First-principles data

With r²SCAN+U, we obtain for the Zr2MoO6(010) surface (P-1) (Zr-terminated, with O beneath) a shift of the outer Zr atoms toward the vacuum, relative to the slab midplane of -0.53 Å.

Calculations on arsenic replacing tellurium (As_Te) in α-germanium telluride (R3m) (in the growth that favours it most) with r²SCAN+rVV10 with HSE06 band edges yield a defect formation energy at the valence band maximum (q = 0) of 0.47 eV and a defect formation energy at the valence band maximum (q = -1) of 0.47 eV.

Calculations on the SrBiO3(001) surface (P2_1/c) (terminated by 2 O, with 2 Bi beneath, from the bulk band edges) with r2SCAN meta-GGA yield an electron affinity χ of 4.17 eV.

With r²SCAN+rVV10 with HSE06 band edges, we obtain for interstitial O in SrBi2O4 (C2/m) a no. of unpaired e⁻ (charge +2) of 0.00, a no. of unpaired e⁻ (charge 0) of 0.00, a no. of unpaired e⁻ (charge -1) of 1 and a no. of unpaired e⁻ (charge -2) of 0.00.

Calculations on the (100) surface of CeRh2P2 (P4/nmm) (ending in CeRh2P2 over CeRh2P2) with r2SCAN meta-GGA yield a site-projected magnetic moment of the outermost Ce atoms of 0.99 μB.

Calculations on nitrogen replacing sulfur (N_S) in BaAl4S7 (Pmn2_1) (site 4b at 0.25 0.17 0.03) with r²SCAN with HSE06 band edges (remark: further charges may be stable) yield an emission bandwidth at 300 K for electron capture by a center of charge 0 of 0.54 eV.

With r²SCAN+rVV10, we obtain for W2Te3Se (Pm) an energy per unit area required to peel a layer from the bulk of 19.1 meV/Å², an E_exfol/atom of 68 meV atom⁻¹, an E_exf (lower-energy stacking) of 20.2 meV/Å², a monolayer DOS at EF of 0.18 per eV per atom and a monolayer band overlap of 0.12 eV.

With r2SCAN meta-GGA, we obtain for the NdAuSb(0001) surface (P6_3/mmc) (terminated by half a layer of Nd, with Sb beneath) a workfunction of 2.14 eV.

Calculations on the (001) surface of Sc5Se6 (C2/m) (ending in half a plane of Sc over 3 Se) with r2SCAN meta-GGA yield a specific surface energy of 0.96 J/m^2.

Calculations on the (111) surface plane of Ag2SeO4 (silver selenate) (Fddd) (Ag-terminated, with O beneath) with r2SCAN meta-GGA yield a specific surface energy of 0.31 J/m^2.

With r²SCAN with HSE06 band edges, we obtain for nitrogen replacing selenium (N_Se) in AgCuAl2Se4 (I-42m) (remark: further charges may be stable) a no. of unpaired e⁻ (charge 0) of 1 and a no. of unpaired e⁻ (charge -1) of 0.00.

With r²SCAN+rVV10, we obtain for Mg2GeSe4 (I-42m) an energy per unit area required to peel a layer from the bulk of 18.5 meV/Å², an E_exfol/atom of 109 meV atom⁻¹, an ionization potential of the 2D sheet of 6.45 eV and a depth of the monolayer conduction band minimum below the vacuum level of 3.62 eV.

Calculations on the (10-1) surface of pseudowollastonite-type SrGeO3 (C2/c) (ending in O over Sr) with r2SCAN meta-GGA yield a specific surface energy of 0.67 J/m^2.

Calculations on the sodium–zinc complex (Na_Zn–Zn_i) in wurtzite zinc oxide (P6_3mc) with r2SCAN meta-GGA (remark: Na_Zn–Zn_i(+1) has rearranged away from the named sites; a level of Na_Zn may be missing) yield a pair binding energy for Na_Zn^{-1} + Zn_i^{+2} → (Na_Zn-Zn_i)^{+1} (positive if bound) of 2.22 eV.

With r²SCAN with HSE06 band edges, we obtain for fluorine replacing oxygen (F_O) in β-lithium orthotantalate (C2/c) (site 8f at 0.2 0.12 0.37, in the growth that favours it most) (remark: further charges may be stable) a midgap formation energy of -0.40 eV.

Calculations on nickel replacing zinc (Ni_Zn) in Zn4SeS3 (R3m) (site 3a at 0 0 0) with r²SCAN with HSE06 band edges yield a full width at half maximum of the emission band at 300 K for hole capture at charge -1 of 0.26 eV.

With r²SCAN+rVV10, we obtain for the Ca4Bi2O(110) surface (I4/mmm) (terminated by half a layer of Ca, with Ca2Bi2O beneath, from the bulk band edges) an electron affinity χ of 1.50 eV.

Calculations on the (110) surface of BiNbO4 (Cmc21) (ending in O over Bi, O and O) with r2SCAN meta-GGA yield a shift of the outer O atoms toward the vacuum, relative to the slab midplane of -0.17 Å.

Calculations on the Heusler Pd2ZrAl(100) surface (terminated by 2 Pd, with ZrAl beneath) with r2SCAN meta-GGA yield a workfunction of 4.50 eV.

Calculations on Zr on Pr's site in Pr4Ga2O9 (P21/c) (site 4e at 0.47 0.59 0.19, in the growth that favours it most) with r²SCAN with HSE06 band edges yield a defect formation energy at the valence band maximum (q = +1) of -2.55 eV.

Calculations on the (100) surface of AuIn2 (P21/m) (ending in In over In, Au, Au, In, In, In, In and Au) with r2SCAN meta-GGA yield a workfunction of 3.95 eV.

With r²SCAN with HSE06 band edges, we obtain for oxygen replacing phosphorus (O_P) in Cd2SnSiP4 (I-4) (remark: further charges may be stable) a ZPL for capture of a valence-band hole (initial charge state 0) of 1.04 eV, a relaxation energy for hole capture in charge state 0 of 0.49 eV, an average phonon energy for hole capture in charge state 0 of 23 meV, a crossing-point barrier for nonradiative multiphonon hole capture by the center in charge state 0 of 0.15 eV, an Eem (radiative h⁺ capture, initial charge 0) of 0.54 eV and a full width at half maximum of the emission band at 300 K for hole capture at charge 0 of 0.39 eV.

Calculations on aluminum replacing tin (Al_Sn) in Ca5Sn2As6 (Pbam) with HSE06 hybrid DFT yield a (0/-1) CTL above the VBM of 0.01 eV and a (0/-1) CTL below the CBM of 0.79 eV.

With r2SCAN meta-GGA, we obtain for beta-Ca2SiO4 (P21/c) an energy above hull (E_hull) of 14 meV atom⁻¹, a cohesive energy of 6.20 eV atom⁻¹ and a ρ_calc of 3.33 g/cm3. Experimentally, Ca2SiO4 (P21/c) has a density of 3.31 g/cm³ (β (larnite), X-ray density).